Simulation summary

Crystal; Symmetry; System; Functional; Result
tetragonal intermetallic Ag3Al5; P-4m2, No. 115; Cd_{Ag} defect (next to 4 Ag and 8 Al), 1 of 12 replaced; r2SCAN meta-GGA; "lattice constant a 4.050 Å; c-axis length 8.142 Å; doped-site bond distance d_avg, averaged over the 12 nearest neighbours 2.912 Å; ΔV/V (per-atom volumes) 1.040 %"
hexagonal intermetallic BaMg6Zn4; P-6m2, No. 187; -; r2SCAN meta-GGA; "lattice constant a 7.808 Å; c-axis length 4.545 Å"